Q: What does rev-vdW-DF2 give for Cd2SnCuSe4 [Imm2]?
A: The energy of formation is -0.2 eV per atom.

Q: What does BEEF-vdW give for AuCoY$_{2}$O$_{6}$ [R$\bar{3}$] (remark: doubtful: it includes the strain energy of another functional's geometry)?
A: The energy of formation is -1.9 eV per atom.

Q: What does rMS-RPBEl give for Al$_{5}$Sr$_{4}$Si [Amm2] (remark: doubtful: it includes the strain energy of another functional's geometry)?
A: The energy of formation is -0.2 eV per atom.

Task: estimate the optB88-vdW result for In$_{7}$Ti [Fm$\bar{3}$m].
Answer: energy of formation 0.1 eV per atom

Q: What does rev-vdW-DF2 give for AgAuNiBi [P3m1]?
A: The energy of formation is 0.3 eV per atom.

Task: estimate the PBEsol result for V$_{2}$TiSrO$_{8}$ [P$\bar{3}$m1].
Answer: energy of formation -2.8 eV per atom

Q: What does PBEsol give for MgS [P6$_{3}$mc] (started as P63mc)?
A: The energy of formation is -1.4 eV per atom.
In experiments on MgS (Fm-3m), the formation enthalpy is -346 kJ/mol, or -1.793 eV/atom (298.15 K).

Q: What does PET-OMAD-S (machine-learned potential) give for MgHf$_{2}$C [Cmcm]?
A: The energy of formation is -0.5 eV per atom.